Simulation summary

According to hybrid DFT (HSE06), Mg2GeO4 (space group Fd-3m) (temperature: 300) has a κ_L along c at 300 K (HSE06, phonon BTE) of 31.18 W/m·K. According to hybrid DFT (HSE06), spinel In2ZnO4 (temperature: 300) has a κ_L along c at 300 K (HSE06, phonon BTE) of 17.09 W/m·K. According to hybrid DFT (HSE06), Ti2In2O7 (space group #12) (temperature: 300) has a κ_L along c at 300 K (HSE06, phonon BTE) of 6.56 W/m·K. According to hybrid DFT (HSE06), Ga3BO6 (space group #62) (temperature: 300) has a κ_L along c at 300 K (HSE06, phonon BTE) of 5.27 W/m·K. At the hybrid DFT (HSE06) level, SrAl2O4 (space group P63) (temperature: 300) shows a κ_L along c at 300 K (HSE06, phonon BTE) of 2.10 W/m·K. At the hybrid DFT (HSE06) level, half-Heusler BiNiEr (space group #216) (temperature: 300) shows a κ_L along c at 300 K (HSE06, phonon BTE) of 11.74 W/m·K. At the hybrid DFT (HSE06) level, In2CdCu2Se5 (space group #8) (temperature: 300) shows a κ_L along c at 300 K (HSE06, phonon BTE) of 4.24 W/m·K. According to hybrid DFT (HSE06), wurtzite-stannite ZnCu2SiS4 (temperature: 300) has a κ_L along c at 300 K (HSE06, phonon BTE) of 6.87 W/m·K. According to hybrid DFT (HSE06), ThAgCsS3 (space group #63) (temperature: 300) has a κ_L along c at 300 K (HSE06, phonon BTE) of 1.46 W/m·K. According to hybrid DFT (HSE06), ordered Cd0.8Zn0.2Te (space group #82) (temperature: 300) has a κ_L along c at 300 K (HSE06, phonon BTE) of 4.84 W/m·K and a HSE06 gain in phonon thermal conductivity at 300 K on removing isotope scattering of 1.0 %. According to hybrid DFT (HSE06), Ti4SrO9 (space group #85) (temperature: 300) has a κ_L along c at 300 K (HSE06, phonon BTE) of 2.66 W/m·K. According to hybrid DFT (HSE06), BiLa3O6 (space group #63) (temperature: 300) has a κ_L along c at 300 K (HSE06, phonon BTE) of 5.36 W/m·K.